Within GGA-PBEsol, NbK2Cl6 (P-3m1) is found to have a N(E) within ~0.2 eV of E_F of 0.989 states/eV per atom.